Simulation summary

Within HSE06 at r2SCAN's lattice, C on Si's site next to interstitial F in diamond cubic Si (Fd-3m) (charge -1, Cs but nearly C2v symmetry) is found to have a mean C–Si distance over 2 neighbors of the defect C atom in a 64-site cell with one k-point of 1.979 Å and a length of the shortest F–Si bond at the defect center in a supercell of 64 lattice sites with single-k-point sampling of 1.823 Å. Within rev-vdW-DF2, the reaction HF* → F* + H* on Mo(321) (remark: not checked against measurements) is found to have a ΔEr (each adsorbed species calculated separately) of -2.13 eV. An Al atom (bonded to 2 C and Cl) of gaseous chlorodiethylaluminium (AlEt2Cl) (isolated gas-phase molecule) was studied in RPBE ΔSCF on r2SCAN+rVV10 geometries (remark: its lab check passed, but lacked some of these elements; its calibration, in a metal, may not carry over), where its Al 2p3/2 XPS binding energy on the vacuum scale with single-line experimental calibration equals 79.99 eV. The reaction O-H* + HfCl4 → O-HfCl3* + HCl (first ligand exchange) on amorphous InGaZnO₄ with 6.9 OH/nm² (surface cell area 1.16 nm²) was studied in rev-vdW-DF2//r2SCAN+rVV10 (remark: r2SCAN+rVV10 missed its lab check on barriers; a more strongly bound state lies off this path; one patch of a glass that a learned potential made), where its Ea from the adsorbed state equals 1.00 eV and its max(Ej − Ei) over all states i and later states j of the reaction path, including the desorbed state equals 1.16 eV. Within DFT-HSE06, substitutional O on the N site in wurtzite aluminum nitride (charge 0, spin 1/2, about Cs symmetry, nucleus: Al with 4 N at 1.89 to 1.92 Å, 2.95 Å from the atom with the most spin) (remark: this charge is never the stable one; the isotropic part lacks core polarization) is found to have an a_iso(²⁷Al) of -9.92 MHz and a ²⁷Al anisotropic hyperfine constant b (A∥ = a + 2b) of 3.09 MHz. Within r2SCAN + SOC + Boltzmann transport with a constant relaxation time, MnP-type zirconium monotelluride (Pnma, orthorhombic) (relaxed using the r2SCAN functional, b the shortest axis and a the longest) (remark: the same calculation in r2SCAN missed its lab check on Hall coefficients for a constant mean free path) is found to have an ordinary RH (B ∥ a, B → 0, 295 K) of -16.8 ×10⁻¹⁰ m³/C, an ordinary Hall coefficient for B ∥ b and ωcτ ≪ 1 at 295 K (RH < 0 for electrons) of 15.9 ×10⁻¹⁰ m³/C, a low-field ordinary Hall coeff. (295 K, B ∥ c, n-type negative) of -18.2 ×10⁻¹⁰ m³/C and a 295 K ordinary Hall coeff. (low field, avg. over directions, − for electrons, + for holes) of -6.33 ×10⁻¹⁰ m³/C. Within scalar-relativistic r2SCAN, a free pair of neutral oxygen and calcium atoms (lowest-energy electronic solution found, interaction potential in units of the bare nucleus–nucleus Coulomb energy) (remark: not checked against measurements) is found to have a screening function at an interatomic distance of 1.4 Å of -0.000781 and a screening function at an interatomic distance of 1.5 Å of -0.00209. The etch reaction MgO(s) + 2 HCl(g) + TMEDA(g) → MgCl2(TMEDA)(g) + H2O(g) (TMEDA = tetramethylethylenediamine) of bulk MgO (Fm-3m) was studied in HSE06-D3(BJ)//r2SCAN+rVV10 (remark: only r2SCAN+rVV10 has a lab check's verdict), where its overall reaction energy per atom removed equals -0.73 eV. Within r2SCAN+rVV10, a freestanding (110)-oriented ZrO₂ thin film 10 cation layers thick, cut from the ferroelectric orthorhombic Pca2_1 phase (polar along c, both faces bare) (remark: not checked against measurements) is found to have a surface energy σ (mean of both faces) of 1.89 J/m2, a ΔE_tot w.r.t. the bulk P21/c phase of 472.8 meV per cation, an energy of the uncleaved crystal above the bulk monoclinic phase (space group P21/c) of 34.8 meV per cation and a magnitude of the vacuum potential step across the slab of 0.00 eV. Within optB88-vdW//r2SCAN+rVV10, the reaction O-H* + Mo(NMe2)4 → O-Mo(NMe2)3* + HNMe2 (Mo(NMe2)4 = tetrakis(dimethylamido)molybdenum) at a full inhibitor layer of (dimethylamino)trimethylsilane (bound by SiMe3(NMe2) + H* → SiC3H9* + C2H7N; 2.7 per nm²), less one molecule per cell, on amorphous Al₂O₃ with 7.2 OH/nm² (1.11 nm² surface unit cell) (remark: not checked against measurements; its electronic state is in doubt; one patch of a glass that a learned potential made; the slab has a lower form) is found to have a ΔETS (vs. separated reactants) of 0.00 eV, an activation barrier relative to the adsorbed state of 1.18 eV and a change in transition-state energy on inhibition, inhibited minus uninhibited, most favourable site on each surface of 1.23 eV. the gas-phase reaction HfCp2Me2 + HF → HfCpMe2F + CpH was studied in PBE0-D3(BJ) (remark: not checked against measurements; the barrier from the reactants' complex may be much higher), where its Δ‡H (one step, 298 K, from separated reactants) equals 57.1 kJ/mol and its entropy of activation at 298 K and 1 bar (elementary step, from separated reactants) equals -131 J/(mol K). An O–Ga defect pair (Oᵢ–Ga_Si) in 4H-silicon carbide (4H polytype, charge +1, Cs symmetry, local vibrational mode: the 2nd highest of 3, mostly of atoms other than the defect's O) was studied in DFT-r2SCAN (remark: may lie within the host's longitudinal optical band), where its wave number within the harmonic approximation equals 985 cm^-1. Within r2SCAN on r2SCAN+rVV10 geometries, a free-standing (010) film of 6 cation layers cut from polar orthorhombic (Pca21) HfO2 (polar axis c, with 4 H2O taken up on each face per 26 Å² cell) (remark: the same calculation in r2SCAN+rVV10 missed its lab check) is found to have a surface energy σ (mean of both faces, relative to the crystal and free H2O at 0 K) of -0.95 J/m2 and an average adsorption energy E_ads per H₂O molecule, referenced to the clean slab (negative if favourable) of -1.243 eV. A free-standing 1.27 nm diameter [100] nanowire of tungsten (W) (Im3̄m, cubic) (25 atoms per unit cell, T = 300 K, transport along the wire axis) was studied in RPBE on rescaled r2SCAN geometries (remark: not checked against measurements), where its conductance in the ballistic limit equals 18.3 G₀, its Sharvin conductance per unit cross section GSh/A equals 1.11 ×10¹⁵ S/m², its specific ballistic conductance (G/A) divided by its bulk value equals 1.23 and its conductivity relative to bulk at the same constant relaxation time equals 0.899. Within DFT-HSE06, Al migration by the interstitial mechanism in wurtzite GaN (P63mc) (path: the lowest for long-range travel within one plane, charge +1) (remark: a rival form or path lies close; not checked against measurements) is found to have a ΔP_min, lowest principal value of the transition-state elastic dipole tensor less the orientational average of the ground-state one (P > 0 for expansion) of -7.6 eV, a middle eigenvalue of ΔP = P_saddle − ⟨P_ground state⟩, with ⟨ ⟩ the average over orientations (positive for lattice expansion) of 0.1 eV and a maximum eigenvalue of the elastic dipole difference P_saddle − ⟨Pgs⟩, with ⟨ ⟩ the average over orientations (positive = expansive) of 9.2 eV. the decomposition step of surface-bound cyclic CH₂CH₂CH₂CH₂CH₂CH to cyclic CH₂CH₂CH₂CH₂CHCH plus adsorbed H on Rh(111) was studied in harmonic transition-state theory on r2SCAN+rVV10//rev-vdW-DF2 (remark: the same calculation in rev-vdW-DF2 missed its lab check on barriers; the slab's lower magnetic state isn't used), where its log10 of the rate constant of the forward reaction in s⁻¹ at 200 °C equals 8.2, its log10 of the rate constant of the forward reaction in s⁻¹ at 300 °C equals 9.0, its log10 of the rate constant of the forward reaction in s⁻¹ at 400 °C equals 9.6 and its lg(k_rev/s⁻¹) at 300 °C, site-normalised, unit coverages equals 4.2. the gas-phase dissociation CF3CH=CHF⁻ → CF3CHCH⁻ + F (parent molecule: (E)-1,3,3,3-tetrafluoropropene) was studied in ωB97M-V//ωB97X-D3(BJ) (remark: not checked against measurements; the ion is at best metastable), where its dissociation energy D_0 equals 3.35 eV. Within DFT-r2SCAN, La on Hf's site in a stack of monoclinic HfO2(010) between W(110) electrodes (2.6 Å from the electrode's outer plane at interface 1, at a site bonded to 5 O, 9.4×10¹³ per cm²) (remark: one site in one model; not checked against measurements) is found to have a defect formation energy with EF fixed at the electrode's Fermi level and bulk dhcp La and hcp Hf as reservoirs of -0.04 eV. Within PBEsol on rescaled r2SCAN geometries, a free-standing 1.24 nm diameter [110] nanowire of TaP (I41md) (36 atoms per repeat, as Ta18P18, 300 K, current along the wire) (remark: not checked against measurements; partly reconstructed from the ideal cut; the k-mesh may miscount a channel) is found to have a conductance in the ballistic limit of 4.95 G₀, a Sharvin conductance per unit cross section GSh/A of 0.322 ×10¹⁵ S/m², a specific ballistic conductance (G/A) divided by its bulk value of 5.94 and a conductivity relative to bulk at the same constant relaxation time of 2.79. acetic acid adsorbed on bare cubic TaN(100), distorted (coverage 0.65 per nm², reacted: split into C2H3O (on Ta) and OH (on Ta), 1 C-O bond opened) was studied in rev-vdW-DF2 (remark: the same calculation in r2SCAN+rVV10 missed its lab check; the thin slab distorts; the surface is metastable, as it has a lower form; other products may be lower), where its E_ads for reactive adsorption from the gas phase (negative if exothermic) equals -2.84 eV. A Li interstitial in zincite (zinc oxide) was studied in r2SCAN with HSE06 band edges + a hydrogenic model with r2SCAN's band mass (remark: a lower state may be missing; the host's gap may be too narrow), where its (0/+) defect level above the top of the valence band equals 2.51 eV and its donor ionization energy (0/+) equals 0.03 eV. Measurements on ZnO (P63mc) find a defect level below the conduction band of 0.05 eV (for Li, donor, interstitial). the reaction H₃PO₄ + Si(OH)₃(NHSiH₃) → SiH₃(NH₂) + Si(OH)₃(OP(O)(OH)₂) in water (undissociated species, c = 1 mol/L, pure H2O as implicit solvent only) was studied in LC-ωPBE-D3(BJ)/SMD//B3LYP-D4 (remark: checked against only a few measurements), where its reaction free energy at 25 °C equals -28.0 kJ/mol. the SOBr₂⁻ + O dissociation channel of electron attachment to an isolated SO₂Br₂ molecule was studied in B2GP-PLYP-D3(BJ)//ωB97X-D3(BJ) (remark: not checked against measurements), where its thermodynamic threshold energy at 0 K equals 1.14 eV. Within r2SCAN+rVV10, non-polar orthorhombic (Pbcn) HfO2 with Y on 3.12% of the cation sites and Ta on 3.12% of the cation sites (stress-free, one quasi-random Hf30YTaO64 cell) is found to have an effective coordination number (ECN) of Y of 5.8, an average bond length lav of Y of 2.223 Å, an effective coordination number (ECN) of Hf of 5.8, an average bond length lav of Hf of 2.081 Å, an effective coordination number (ECN) of Ta of 5.8 and an average bond length lav of Ta of 1.989 Å.